| crystal | system | theory | remark | solute segregation energy, referenced to a substitutional site in bulk Mo (negative values favour segregation) [eV] |
|---|---|---|---|---|
| Cr at the Σ11 (113) symmetric tilt grain boundary about [1-10] in bcc Mo | substituting on the most open Mo site, one solute atom per 0.99 nm² | r²SCAN | this method missed its lab check | -0.30 |